zinc-blende boron monophosphide in F-43m, silicon interstitial, charge +2
functional: PBEsol
remark: from a small supercell, whose images affect the defect strongly; the force constants are rough
Si–B bond-stretching stiffness for each of the 4 B atoms closest to Si: 7.8 eV/Å²
Si–P bond-stretching stiffness for each of the 6 P atoms closest to Si: 6.2 eV/Å²